CoCl₂·2H₂O [C2/m, no. 12] by r2SCAN+U+rVV10 (remark: has imaginary modes) → lowest phonon frequency ω_min (imaginary shown as negative) -25 1/cm, highest lattice vibrational frequency 3672 1/cm, highest LO phonon frequency at Γ 3672 1/cm
Nb₂O₉Sr₃Zn [P3̄m1, no. 164] by r2SCAN (remark: has imaginary modes) → lowest phonon frequency ω_min (imaginary shown as negative) -143 1/cm, highest lattice vibrational frequency 862 1/cm, highest LO phonon frequency at Γ 849 1/cm
NiO₂Se [Pm, no. 6] by r2SCAN+U (remark: has imaginary modes) → lowest phonon frequency ω_min (imaginary shown as negative) -94 1/cm
Y2(CO3)2(C2O4)·2H2O [Cmcm] by r2SCAN+rVV10 (remark: has imaginary modes) → lowest phonon frequency ω_min (imaginary shown as negative) -61 1/cm, highest lattice vibrational frequency 3584 1/cm, highest LO phonon frequency at Γ 3582 1/cm
AgS₄SnTi [Imma, no. 74] by r2SCAN (remark: has imaginary modes) → lowest phonon frequency ω_min (imaginary shown as negative) -229 1/cm
InLaMgTe₃ [Cmcm, no. 63] by r2SCAN+rVV10 (remark: has imaginary modes) → lowest phonon frequency ω_min (imaginary shown as negative) -16 1/cm, highest lattice vibrational frequency 280 1/cm, highest LO phonon frequency at Γ 279 1/cm
BaTiO3 [C2221] by r2SCAN (remark: has imaginary modes) → lowest phonon frequency ω_min (imaginary shown as negative) -15 1/cm, highest lattice vibrational frequency 790 1/cm
S₂Se₂Te₂W₃ [P3m1, no. 156] by r2SCAN+rVV10 (remark: has imaginary modes) → lowest phonon frequency ω_min (imaginary shown as negative) -9 1/cm
Sr3Fe2MoO9 [P-3m1] by r2SCAN+U (remark: has imaginary modes) → lowest phonon frequency ω_min (imaginary shown as negative) -110 1/cm, highest lattice vibrational frequency 829 1/cm
TiMo3N4 [Pm-3m] by r2SCAN (remark: has imaginary modes) → lowest phonon frequency ω_min (imaginary shown as negative) -298 1/cm, highest lattice vibrational frequency 601 1/cm
HfS₄Te [C2/m, no. 12] by r2SCAN+rVV10 (remark: has imaginary modes) → lowest phonon frequency ω_min (imaginary shown as negative) -33 1/cm, highest lattice vibrational frequency 327 1/cm
As₂BaO₈Ti [C2/m, no. 12] by r2SCAN (remark: has imaginary modes) → lowest phonon frequency ω_min (imaginary shown as negative) -38 1/cm, highest lattice vibrational frequency 977 1/cm, highest LO phonon frequency at Γ 961 1/cm
AsP₂ [C2/m, no. 12] by r2SCAN+rVV10 (remark: has imaginary modes) → lowest phonon frequency ω_min (imaginary shown as negative) -213 1/cm, highest lattice vibrational frequency 510 1/cm
S₈Zr₅ [R3̄m, no. 166] by r2SCAN (remark: has imaginary modes) → lowest phonon frequency ω_min (imaginary shown as negative) -73 1/cm, highest lattice vibrational frequency 377 1/cm
Ag₂BaF₈Hf [P2/m, no. 10] by r2SCAN (remark: has imaginary modes) → lowest phonon frequency ω_min (imaginary shown as negative) -72 1/cm, highest lattice vibrational frequency 578 1/cm
Ba₂GeS₂Se₂ [P2₁/m, no. 11] by r2SCAN+rVV10 (remark: has imaginary modes) → lowest phonon frequency ω_min (imaginary shown as negative) -14 1/cm, highest lattice vibrational frequency 412 1/cm, highest LO phonon frequency at Γ 412 1/cm
inverse spinel Ga₂NiO₄ [Imma, no. 74] by r2SCAN+U (remark: has imaginary modes) → lowest phonon frequency ω_min (imaginary shown as negative) -106 1/cm, highest lattice vibrational frequency 709 1/cm
AsCrGeO [Pmc2₁, no. 26] by r2SCAN (remark: has imaginary modes) → lowest phonon frequency ω_min (imaginary shown as negative) -189 1/cm, highest lattice vibrational frequency 556 1/cm
GaNiZr [P6̄2m, no. 189] by r2SCAN (remark: has imaginary modes) → lowest phonon frequency ω_min (imaginary shown as negative) -49 1/cm, highest lattice vibrational frequency 275 1/cm
CuInP₂Se₆ [P3̄1c, no. 163] by r2SCAN+rVV10 (remark: has imaginary modes) → lowest phonon frequency ω_min (imaginary shown as negative) -25 1/cm, highest lattice vibrational frequency 458 1/cm
O₄Sr₃Zn [Cmmm, no. 65] by r2SCAN (remark: has imaginary modes) → lowest phonon frequency ω_min (imaginary shown as negative) -141 1/cm, highest lattice vibrational frequency 512 1/cm, highest LO phonon frequency at Γ 512 1/cm
FGd₃O₁₂Se₄ [P6₃mc, no. 186] by r2SCAN (remark: has imaginary modes) → lowest phonon frequency ω_min (imaginary shown as negative) -12 1/cm, highest lattice vibrational frequency 881 1/cm, highest LO phonon frequency at Γ 881 1/cm
Ba₂LaO₆Sb [Pn3̄, no. 201] by r2SCAN (remark: has imaginary modes) → lowest phonon frequency ω_min (imaginary shown as negative) -71 1/cm, highest lattice vibrational frequency 735 1/cm
BaO₁₁P₂Ta₂ [R3̄m, no. 166] by r2SCAN (remark: has imaginary modes) → lowest phonon frequency ω_min (imaginary shown as negative) -105 1/cm, highest lattice vibrational frequency 1201 1/cm, highest LO phonon frequency at Γ 1201 1/cm